Computed values

When sulfur on the arsenic site (SAs) in gallium monoarsenide (charge +1, atom: As with 4 Ga at 2.44 to 2.47 Å, 4.0 Å from the defect) is calculated with r2SCAN meta-GGA, the ground-state Bader charge of As is -0.66 e and the shift in the QTAIM atomic charge of As from its value in the defect-free crystal is 0.01 e.